The reaction O-[C4H12NSi]* + AlMe2(OiPr) → O-AlMe(OiPr)* + [C4H12NSi]Me (AlMe2(OiPr) = isopropoxodimethylaluminium) at a full inhibitor layer of bis(dimethylamino)dimethylsilane (bound by SiMe2(NMe2)2 + H* → SiC4H12N* + C2H7N; 2.1 per nm²) on amorphous SiO2 with 4.1 OH per nm² (1.45 nm² cell, gas at 10 Pa) was studied in transition-state theory on HSE06-D3(BJ)//r²SCAN+rVV10 (remark: not checked against measurements; one patch of a glass that a learned potential made; the slab has a lower form; with estimated vibrations), where its log10 of the net rate per site in s⁻¹ at 150 °C, ignoring competing reactions equals -13.1, its log10 of the net rate per site in s⁻¹ at 250 °C, ignoring competing reactions equals -11.3 and its log10 of the net rate per site in s⁻¹ at 350 °C, ignoring competing reactions equals -10.0. Within transition-state theory on rev-vdW-DF2//r²SCAN+rVV10, the reaction N-H* + MoCl5 → N-MoCl4* + HCl at a full inhibitor layer of benzenethiol (bound by PhSH + NH2* → C6H5S* + NH3; 3.4 per nm²) on amorphous Si3N4 surface with 4.3 NH2 nm⁻² and 4.3 NH nm⁻² (1.16 nm² cell, gas at 10 Pa) (remark: not checked against measurements; its edge-sharing tetrahedra may be unusually reactive; one patch of a glass that a learned potential made; the slab has a lower form; with estimated vibrations) is found to have a log10 of the net rate per site in s⁻¹ at 250 °C, ignoring competing reactions of -22.1, a log10 of the net rate per site in s⁻¹ at 400 °C, ignoring competing reactions of -17.6 and a log10 of the net rate per site in s⁻¹ at 550 °C, ignoring competing reactions of -14.8.